At the SevenNet-0 (machine-learned potential) level, Li4CaCdSi2 in R-3m, #166 shows a heat of formation of -0.24 eV per atom.
According to DFT-PBE, Er4CrGa12 in Im-3m, #229 has a heat of formation of -0.47 eV per atom.